DFT results

At the DFT-PBEsol level, monoclinic La3GaO (lanthanum gallium oxide) (#12) shows a density of electronic states g(E) within roughly 0.2 eV on either side of the Fermi level of 0.893 states/eV per atom, a shear modulus (VRH average) of 18.08 GPa, a Young's modulus (Voigt–Reuss–Hill average) of 46.12 GPa, a Hill-averaged Poisson ratio of 0.276, a longitudinal sound velocity vl (polycrystalline) of 3.098 km/s and a shear sound speed (polycrystalline) of 1.724 km/s.
At the DFT-r2SCAN level, tetragonal intermetallic Zr2Nb(001) (#129) (11.3 Å thick layer) shows a density of electronic states g(E) within roughly 0.2 eV on either side of the Fermi level of 1.427 states/eV per atom.